Computed values

## tetragonal Sr2Ir3AgGa4 [No. 115]
HSE06 results
density of states within about 0.4 eV of the Fermi energy: 0.381 states/eV per atom

## triclinic LiLuSeS [No. 1]
r2SCAN+rVV10 results
average volume per atom: 20 Å³ per atom